First-principles data

compound  space group  case  functional  atomic volume [Å³ per atom]
KRbMg3GeP4  P2, no. 3  uniaxially strained by -1.2% along [001]  DFT-LDA  23.7